DFT results

crystal  case  theory  remark  result
dissociation of adsorbed Si2H6 into 2 SiH3* on Ni/Si-terminated NiSi(111) precovered with 8.6 CO nm⁻²  in-plane cell area 1.16 nm²  r²SCAN+rVV10//rev-vdW-DF2  the same calculation in rev-vdW-DF2 missed its lab check on clean surfaces' barriers; the surface itself rearranges; the layer rearranges into a higher form than its reference, and a lower one may exist; the saddle has no imaginary mode on a rigid slab; DFT didn't follow the whole path  ETS − E(separately adsorbed products) 2.36 eV
the reaction AlH(CH3)2* → Al(CH3)2* + H* on Al-terminated γ-TiAl(110) precovered with 17.5 F per nm²  1.37 nm² cell  RPBE//rev-vdW-DF2  the surface itself rearranges; the layer has a lower arrangement that the search missed; the barrier may be too high, as the path starts above the reactants' lowest state; the layer rearranges into a higher form than its reference, and a lower one may exist; the search may have missed a lower arrangement of the layer; may include a further rebuilding of the surface  ETS − E(separately adsorbed products) 2.52 eV
the reaction CH3CH2I* → CH3CHI* + H* on Rh(111) precovered with 9.9 CO per nm²  1.01 nm² cell  RPBE//rev-vdW-DF2  the layer rearranges into a higher form than its reference, and a lower one may exist; an adsorbed state may be short-lived  ETS − E(separately adsorbed products) 0.32 eV
Co(CO)3(ads) → Co(CO)2(ads) + CO(ads) on CoSi2(111) (Si termination, Co precoverage 2.7 nm⁻²)  in-plane cell area 1.12 nm²  rev-vdW-DF2  this method missed its lab check on clean surfaces' barriers; the program warned about an electronic state  ETS − E(separately adsorbed products) 0.29 eV
the reaction IrF* → Ir* + F* on Si-terminated IrSi(011) (axes b < a < c) precovered with 5.1 F per nm²  1.57 nm² cell  r²SCAN+rVV10//rev-vdW-DF2  the same calculation in rev-vdW-DF2 missed its lab check on clean surfaces' barriers; the surface itself rearranges; the layer rearranges into a higher form than its reference, and a lower one may exist; an adsorbed state may be short-lived  ETS − E(separately adsorbed products) 0.23 eV
reaction Si3H8* → SiH3SiH2* + SiH3* on Co/Si-terminated CoSi(100) precovered with 0.6 iPr-dad per nm²  1.56 nm² cell, iPr-dad: 1,4-diisopropyl-1,4-diazabutadiene  rev-vdW-DF2  this method missed its lab check on clean surfaces' barriers  ETS − E(separately adsorbed products) 1.03 eV; TS energy vs. gas-phase reactant -3.14 eV
reaction Al(CH3)3* → Al(CH3)2* + CH3* on Al-terminated RuAl(100) precovered with 3.1 (Cp) per nm²  in-plane cell area 1.61 nm²  optB88-vdW//rev-vdW-DF2  the same calculation in rev-vdW-DF2 missed its lab check on clean surfaces' barriers; an adsorbed state may be short-lived; the barrier may be far too high, as the path may not begin at the reactant's lowest pose  ETS − E(separately adsorbed products) 1.48 eV
elementary step HCOOH* ⟶ CHOH* + O* on a Ru(10-15) surface precovered with 4-isopropyltoluene at 0.6 nm⁻²  1.69 nm² cell, cymene: p-cymene  RPBE//rev-vdW-DF2  the barrier may be far too high, as the path may not begin at the reactant's lowest pose; the search may have missed a lower arrangement of the layer  ETS − E(separately adsorbed products) 1.63 eV
the reaction WOF4* + Si* → WOF3* + SiF* on Si-terminated tetragonal WSi2(112) precovered with 12.9 O per nm²  1.24 nm² cell  r²SCAN+rVV10//rev-vdW-DF2  the same calculation in rev-vdW-DF2 missed its lab check on clean surfaces' barriers; the surface itself rearranges; the layer rearranges into a higher form than its reference, and a lower one may exist; the barrier may be too high, as the path starts above the reactants' lowest state; may include a further rebuilding of the surface  ETS − E(separately adsorbed products) 3.77 eV
Langmuir–Hinshelwood step NH3* + I* → NH2* + HI* on the (321) surface of Mo precovered with 6.3 I per nm²  in-plane cell area 1.11 nm²  RPBE//rev-vdW-DF2  an adsorbed state may be short-lived  ETS − E(separately adsorbed products) 0.58 eV
CO2* → CO* + O* on Ir(211) with 9.1 × 10¹⁴ O atoms/cm² present beforehand  in-plane cell area 1.09 nm²  r²SCAN+rVV10//rev-vdW-DF2  the same calculation in rev-vdW-DF2 missed its lab check on clean surfaces' barriers; the layer rearranges into a higher form than its reference, and a lower one may exist; the layer has a lower arrangement that the search missed; the search may have missed a lower arrangement of the layer  ETS − E(separately adsorbed products) 0.81 eV
the reaction Si3H8* → SiH3SiH2* + SiH3* on Si-terminated TaSi2(10-12) precovered with 3.9 N(CH3)2 per nm²  1.53 nm² cell  optB88-vdW//rev-vdW-DF2  the same calculation in rev-vdW-DF2 missed its lab check on clean surfaces' barriers; the surface itself rearranges; an adsorbed state may be short-lived; the layer rearranges into a higher form than its reference, and a lower one may exist; only an estimate, as no saddle converged  ETS − E(separately adsorbed products) 2.07 eV
reaction SiH3CH3* → CH3* + SiH3* on Ru/Si-terminated CsCl-type RuSi(110) precovered with 7.2 Cl per nm²  in-plane cell area 0.97 nm²  r²SCAN+rVV10//rev-vdW-DF2  the same calculation in rev-vdW-DF2 missed its lab check on clean surfaces' barriers; the surface itself rearranges; the layer rearranges into a higher form than its reference, and a lower one may exist; the barrier may be too high, as the path starts above the reactants' lowest state  ETS − E(separately adsorbed products) 0.99 eV
SiH3Cl(ads) → SiH3(ads) + Cl(ads) on Ni-terminated δ-Ni2Si(100) (axes b < a < c), Si-precovered at 13.4 nm⁻²  in-plane cell area 1.05 nm²  RPBE//rev-vdW-DF2  the surface itself rearranges  ETS − E(separately adsorbed products) 2.11 eV
the reaction SiHCl3* → SiHCl2* + Cl* on Si-terminated C54-TiSi2(111) precovered with 4.4 CH3CH(CH3)O per nm²  1.36 nm² cell  r²SCAN+rVV10//rev-vdW-DF2  the same calculation in rev-vdW-DF2 missed its lab check on clean surfaces' barriers; the surface itself rearranges; the layer rearranges into a higher form than its reference, and a lower one may exist; an adsorbed state may be short-lived; the layer has a lower arrangement that the search missed; counts from the reactant's rearranged layer; the search may have missed a lower arrangement of the layer; the barrier may be too low, as DFT didn't follow the whole path; a lower path may have been missed  ETS − E(separately adsorbed products) 1.03 eV
decomposition of adsorbed SiH3CH3 to adsorbed SiH2CH3 and adsorbed H on silicon-terminated Mo3Si(110) with 8.9 preadsorbed silicon atoms per square nanometer  in-plane cell area 1.35 nm²  RPBE//rev-vdW-DF2  the barrier may be too low, as DFT didn't follow the whole path  ETS − E(separately adsorbed products) 1.55 eV; TS energy vs. gas-phase reactant 0.82 eV
reaction Si3H8* → SiH3SiHSiH3* + H* on Si-terminated tetragonal MoSi2(112) precovered with 3.6 (Cp) per nm²  in-plane cell area 1.65 nm²  optB88-vdW//rev-vdW-DF2  the same calculation in rev-vdW-DF2 missed its lab check on clean surfaces' barriers; the layer rearranges into a higher form than its reference, and a lower one may exist; the barrier may be too high, as the path starts above the reactants' lowest state; the search may have missed a lower arrangement of the layer  ETS − E(separately adsorbed products) 1.07 eV
reaction Al(CH3)3* → Al(CH3)2* + CH3* on Al-terminated θ-CuAl2(001) precovered with 2.2 Me-amd per nm²  1.83 nm² cell, Me-amd: N,N'-dimethylacetamidinate  RPBE//rev-vdW-DF2  the layer has a lower arrangement that the search missed  ETS − E(separately adsorbed products) 0.76 eV; TS energy vs. gas-phase reactant 0.92 eV
elementary step SiH2Cl2* → SiHCl2* + H* on the Si-precovered (15.8 per nm²) Si-terminated PtSi(011) surface, axes b < a < c  in-plane cell area 1.58 nm²  RPBE//rev-vdW-DF2  the surface itself rearranges; the layer rearranges into a higher form than its reference, and a lower one may exist; the layer rearranges into a lower form than its reference; an adsorbed state may be short-lived; the search may have missed a lower arrangement of the layer  ETS − E(separately adsorbed products) 1.74 eV
decomposition of adsorbed SiH4 to adsorbed SiH3 and adsorbed H on silicon-terminated NbSi2(10-12) with 13.7 preadsorbed silicon atoms per square nanometer  in-plane cell area 1.53 nm²  RPBE//rev-vdW-DF2  the layer has a lower arrangement that the search missed  ETS − E(separately adsorbed products) 1.65 eV; TS energy vs. gas-phase reactant 0.94 eV
dissociation of adsorbed NiCl2 into adsorbed NiCl and Cl on CH3CH(CH2)CH3-precovered Al/Ni-terminated NiAl(110) (3.2 CH3CH(CH2)CH3/nm²)  in-plane cell area 0.94 nm²  rev-vdW-DF2  this method missed its lab check on clean surfaces' barriers  ETS − E(separately adsorbed products) 0.66 eV; ETS(covered) − ETS(clean), both relative to the gas phase 0.16 eV
reaction CH3* → CH2* + H* on Al-terminated Al3Ti(110) precovered with 8.6 CH3 per nm²  in-plane cell area 1.4 nm²  r²SCAN+rVV10//rev-vdW-DF2  the same calculation in rev-vdW-DF2 missed its lab check on clean surfaces' barriers; the surface itself rearranges; the layer rearranges into a lower form than its reference; an adsorbed state may be short-lived; the layer has a lower arrangement that the search missed; the layer is metastable; only an estimate, as no saddle converged  ETS − E(separately adsorbed products) 1.35 eV
the reaction Si3H8* → SiH3SiH2* + SiH3* on Si-terminated NiSi2(111) precovered with 1.7 PF3 per nm²  1.15 nm² cell  RPBE//rev-vdW-DF2  an adsorbed state may be short-lived; only an estimate, as no saddle converged  ETS − E(separately adsorbed products) 2.17 eV
reaction SiH3CH3* → SiH2CH3* + H* on Si-terminated MnP-type RhSi(011) (axes b < a < c) precovered with 4.4 CH2CHCH2 per nm²  in-plane cell area 1.58 nm²  RPBE//rev-vdW-DF2  the barrier may be too high, as the path starts above the reactants' lowest state; the saddle is mainly another motion than the bond's breaking  ETS − E(separately adsorbed products) 1.50 eV; TS energy vs. gas-phase reactant 2.14 eV
Al(CH3)3* → Al(CH3)2* + CH3* on CH3-precovered (7.9 nm⁻²) Al/Rh-terminated RhAl(110)  in-plane cell area 1.01 nm²  rev-vdW-DF2  this method missed its lab check on clean surfaces' barriers; the barrier may be too high, as the path starts above the reactants' lowest state  ETS − E(separately adsorbed products) 0.36 eV; TS energy vs. gas-phase reactant 1.02 eV